{"compound": "HCOO* → HCO* + O* on Ir(100)", "method": "RPBE//rev-vdW-DF2", "activation barrier from the adsorbed reactant [eV]": 0.95}
{"compound": "SiH(CH3)3* → SiH(CH3)2* + CH3* on Ru(0001) precovered with 11.8 F atoms/nm²", "system": "cell cross-section 1.02 nm^2", "method": "r2SCAN+rVV10//rev-vdW-DF2", "remark": "the same calculation in rev-vdW-DF2 missed its lab check on clean surfaces' barriers; only an estimate, as no saddle converged", "activation barrier from the adsorbed reactant [eV]": 1.68, "energy of the transition state relative to the gas-phase reactant [eV]": 0.70}
{"compound": "the reaction Rh(CH2CHCHCH2)(Cp)* → Rh(CH2CHCCH2)(Cp)* + H* on Rh(111) precovered with 10.2 O per nm²", "system": "1.57 nm² cell", "method": "RPBE//rev-vdW-DF2", "remark": "an adsorbate's ring lies on the surface, and has nearly left its metal; the reactant is unbound in this method, so this means little", "activation barrier from the adsorbed reactant [eV]": 0.02}